Simulation summary

HSE06@PBE run on MgSnGe2O7 (C2) finished: calculated E_g = 4.54 eV
HSE06+D3(BJ) run on AgP2BiS6, nanosheet, with the lattice vectors of AgP2BiSe6 (remark: doubtful: a control may not isolate what it is meant to, or may not be quite as described) finished: ionization energy = 7.18 eV
PBE run on InGaTe2 (I222, orthorhombic), (010) biaxial strain, ε = +2% finished: elastic strain energy = 2.811 meV atom⁻¹, mean biaxial stress (tension positive) = 0.767 GPa
PBE run on In2GaPSb2 (Imm2, orthorhombic), [100], [001] shear strain component = +3.6% finished: mean distance to the closest neighbouring atom = 2.589 Å, min. In–1NN distance = 2.585 Å, maximum distance from In to its first-shell neighbors = 2.866 Å
PET-OMAD-S (machine-learned potential) run on Ag6GaSb (Pmm2) finished: bulk modulus K = 93 GPa
PBEsol+D3(BJ) run on Bi3Sb (R3m), +1.5% biaxial strain in the (0001) plane finished: elastic strain energy = 4.161 meV atom⁻¹, mean biaxial stress (tension positive) = 1.277 GPa
optB88-vdW run on ZrFe6Ge6 (P6/mmm, hexagonal) finished: net magnetization = 0.82 Bohr magnetons per atom
revPBE run on ScGaN2 (R-3m, rhombohedral) finished: mean atomic volume = 10.9 A^3/atom
PBEsol run on Au4InBi (R3) finished: mean atomic volume = 20.2 A^3/atom
EAM (force field) run on WMo (Cmmm, orthorhombic), +1.6% uniaxial deformation along [001], cell otherwise fixed finished: lowest q = 0 optical phonon frequency ν_opt (minus sign if imaginary) = 142.6 cm⁻¹
r2SCAN run on Ti3Zn (Pm-3m, cubic) finished: DOS at E_F = 1.068 states/eV per atom, ⟨v_F⟩ = 1.959 10⁵ m/s
PBEsol run on Ge2SeTe (P4/mmm, tetragonal), under 1.5 GPa finished: mean atomic volume = 23.2 A^3/atom